Simulation summary

amorphous InGaZnO4, O atom (bonded to 4 In; 2.46 Å from the defect) at an O vacancy holding one H (charge +1; as H on metal; the missing O was bonded to 3 In and 1 Zn; nearest metals Zn at 2.1 Å, In at 2.1 Å, In at 2.6 Å, In at 2.8 Å and Ga at 3.0 Å); r2SCAN (remark: not checked against measurements; a learned potential made the glass; the structure isn't a minimum in HSE06; without the cell's charged background, about 0.2 eV higher per unit of positive charge; with the core hole its sign may differ); initial-state O 1s binding-energy shift (relative to its element's mean in the defect-free film): 0.53 eV; initial-state O 1s binding-energy shift (relative to the same atom without the defect): 0.24 eV